Calculated properties

compound & space group & system & functional & remark & calculated band gap narrowing [eV] & valence band edge relative to the perfect crystal's [eV] & conduction band edge relative to the perfect crystal's [eV] \\
\hline
gallium monoarsenide & No. 186 & Holt-type inversion domain boundary on (10-10), with a periodicity of 31 Å & TASK on r2SCAN geometries & not checked against measurements & 0.369 & 0.221 & -0.148 \\
zinc monoxide & No. 186 & (10-10) IDB*, with a periodicity of 31 Å & TASK on r2SCAN geometries & not checked against measurements; a shift away from the gap comes only from the repetition & 0.011 & 0.026 & 0.015 \\